crystal	space group	system	theory	surface formation energy [J/m^2]
hafnium zirconate (HfZrO4)	P-1	(111) face	r2SCAN meta-GGA	1.21